Q: What does BEEF-vdW give for intermetallic TiRu$_{2}$Ni (space group P4/mmm, #123)?
A: The elastic-constant Debye temperature T$_{D}$ is 452.5 K.

Task: estimate the SCAN result for TaW2Ge (space group Ama2).
Answer: DOS within ~0.2 eV of E$_{F}$ 0.394 states/eV per atom

Task: estimate the PBEsol+D3(BJ) result for C$_{4}$H$_{12}$F$_{4}$O$_{2}$Se$_{2}$Sn$_{2}$ (space group P$\bar{1}$, #2) (under 2 GPa).
Answer: electron band mass 1.45 m_e

Q: What does r2SCAN give for intermetallic Co$_{2}$AgCuAl$_{6}$ (space group P3m1, #156) (under 12 GPa)?
A: The lattice parameter a is 3.971 Å, the c-axis length is 9.888 Å, the density is 5.548 g cm⁻³, the ⟨d$_{NN}$⟩ is 2.344 Å, the distance from cobalt to the closest atom in its first coordination shell is 2.281 Å and the d$_{max}$ from Co to its first coordination shell is 2.718 Å.

Q: What does PBEsol give for Ta$_{3}$Re$_{4}$Si (tantalum rhenium silicide) (space group Pmmm, #47)?
A: The cell volume per atom is 15.3 Å^3/atom.

Q: What does HSE06 give for Pd6BiTe2 (space group I4mm)?
A: The cell volume per atom is 19.6 Å^3/atom.

Task: estimate the EAM (force field) result for Pt2AgCu4 (space group R3m).
Answer: lowest zone-centre optic mode frequency (negative when imaginary) 27.93 cm^-1

Task: estimate the HSE03 result for Hf2GaAl3 (space group R-3m).
Answer: second-order elastic constant C$_{44}$ 101.2 GPa, ν$_{VRH}$ 0.187, polycrystalline longitudinal sound velocity 5.550 km/s, polycrystalline shear wave velocity 3.445 km/s and elastic-constant Debye temperature T$_{D}$ 439.1 K

Task: estimate the rev-vdW-DF2 result for BaSrSbBr (space group R3m).
Answer: second-order elastic constant C$_{33}$ 29.10 GPa, second-order elastic constant C$_{44}$ 15.58 GPa, ν$_{VRH}$ 0.257, polycrystalline longitudinal sound velocity 3.071 km/s, polycrystalline shear wave velocity 1.755 km/s and elastic-constant Debye temperature T$_{D}$ 169.7 K

Q: What does r2SCAN+rVV10 give for MgCr$_{2}$Cl$_{6}$ (magnesium chromium chloride) (space group C2/m, #12)?
A: The density is 2.843 g cm⁻³, the ⟨d$_{NN}$⟩ is 2.396 Å, the lattice parameter a is 15.12 Å, the unit-cell parameter b is 3.735 Å, the c-axis length is 7.245 Å and the lattice angle β of the conventional cell is 103.2 degrees.

Task: estimate the rSCAN result for Sc$_{6}$RuTe$_{2}$ (scandium ruthenium telluride) (space group P$\bar{6}$2m, #189) ([1$\bar{1}$00] axis strained uniaxially by -1.5%) (remark: doubtful: the cells may differ in a second way, such as a distortion that only some of them made, so their differences needn't come from the stated change).
Answer: DOS within ~0.2 eV of E$_{F}$ 0.900 states/eV per atom

Task: estimate the PBEsol result for RbKPb2Bi2 (space group P3m1).
Answer: cell volume per atom 40.2 Å^3/atom

Task: estimate the PBEsol result for Cd4S2SeTe (space group P3m1) (-2% uniaxial strain along [0001]).
Answer: cell volume per atom 27.4 Å^3/atom

Task: estimate the HSE06 result for LuZnGe (space group P63/mmc) (remark: doubtful: it relaxed to a cell whose proportions differ from the given one's by over 8%).
Answer: formation energy per atom -0.58 eV/atom

Task: estimate the r2SCAN result for LiHfRhPb (space group F-43m) (remark: doubtful).
Answer: electron band mass 2.05 m_e

Q: What does r2SCAN+D3(BJ) give for InAlSe3 (space group Cmc21) (-1.5% biaxial strain in the (010) plane)?
A: The cell volume per atom is 25.1 Å^3/atom.